## O4 Ta1 Ti1 (space group Cmmm), -1% [010] uniaxial strain
DFT-PBE results
density of states within about 0.2 eV of the Fermi energy: 0.528 states/eV per atom
degree of spin polarisation around E$_F$: 58.52 %
largest local spin magnetic moment μ$_{spin}$: 0.509 μ_B
strain energy: 1.296 meV per atom
σ$_{uniaxial}$ (tensile > 0): -3.327 GPa

## α-MnS (space group Fm$\bar{3}$m)
DFT (LDA) results
remark: not the ground state
density of states within about 0.2 eV of the Fermi energy: 0.664 states/eV per atom
average band velocity magnitude at E$_F$: 5.235 10⁵ m/s
degree of spin polarisation around E$_F$: -20.70 %
largest local spin magnetic moment μ$_{spin}$: 3.856 μ_B
experiment: ordered moment = 5 μB (α, for Mn, low temperature, neutron diffraction)

## Co2 Ni1 O4 Pd1 (space group P2/m), (100) in-plane biaxial strain of -1.5%
DFT-PBE results
remark: doubtful
density of states within about 0.2 eV of the Fermi energy: 0.270 states/eV per atom

## W
DFT-PBE results
density of states within about 0.2 eV of the Fermi energy: 0.446 states/eV per atom
average band velocity magnitude at E$_F$: 8.024 10⁵ m/s